{"compound": "BeCd2STe2", "space_group": "Cm", "method": "PBEsol", "E_form [eV per atom]": -0.46}
{"compound": "Cd2HgSe2Te", "space_group": "P3m1", "method": "r2SCAN", "E_form [eV per atom]": -0.54}
{"compound": "Hf2N", "space_group": "I41/amd", "method": "SevenNet-0 (machine-learned potential)", "E_form [eV per atom]": -1.26}
{"compound": "Pd9Al2Sn", "space_group": "P-3m1", "method": "r2SCAN", "E_form [eV per atom]": -0.56}
{"compound": "AuAg3In2", "space_group": "Amm2", "method": "r²SCAN+SOC", "E_form [eV per atom]": -0.08}
{"compound": "SrCaBi2F10", "space_group": "C2", "method": "PBEsol", "E_form [eV per atom]": -3.05}
{"compound": "Ga4In2PSb5", "space_group": "P3m1", "method": "r2SCAN", "E_form [eV per atom]": -0.20}
{"compound": "Ba4BiTe2I", "space_group": "I4/mmm", "method": "TPSS", "remark": "doubtful: it includes the strain energy of another functional's geometry", "E_form [eV per atom]": -1.66}
{"compound": "Rb2MnF5Br", "space_group": "I4mm", "method": "HSE06", "remark": "doubtful: it includes the strain energy of another functional's geometry", "E_form [eV per atom]": -2.50}
{"compound": "La2Ru3Co", "space_group": "R-3m", "method": "BLYP", "remark": "doubtful: it includes the strain energy of another functional's geometry", "E_form [eV per atom]": -0.07}
{"compound": "ordered Si0.5Ge0.125Sn0.375", "space_group": "Pmm2", "method": "r²SCAN+SOC", "E_form [eV per atom]": 0.14}
{"compound": "SrMgLa2", "space_group": "Fm-3m", "method": "HSE06", "E_form [eV per atom]": 0.08}